1. interstitial H in amorphous Al-Sn-Zn-O with an Al:Sn:Zn atomic ratio of 1:2:4, per-site values, averaged: DD-PBE0 (remark: a learned potential made the glass; leaves out levels buried in the valence band, so may be too shallow) EKS − E_CBM for the occupied H level, q = -1 -3.30 eV